orthorhombic PtRuSi2Ti2 (Pmn21, orthorhombic) by r²SCAN => density of states within about 0.4 eV of the Fermi energy 0.627 states/eV per atom
rhombohedral As2Ga7P2Sb3 (R3m, rhombohedral) by PET-OMat-S (machine-learned potential) => wavenumber of the lowest-lying optical phonon at the Brillouin zone centre (negative if imaginary) 29.23 cm^-1
tetragonal Ag2AlCaS4 (I-42m, tetragonal) by HSE06 (remark: doubtful: the average over energy may be far from the value at the Fermi level itself, and can even change the other way) => density of states within about 0.2 eV of the Fermi energy 0.285 states/eV per atom
orthorhombic Rh2W (Immm, orthorhombic) by LDA => density of states within about 0.2 eV of the Fermi energy 0.989 states/eV per atom, mean magnitude of the group velocity on the Fermi surface 3.954 10⁵ m/s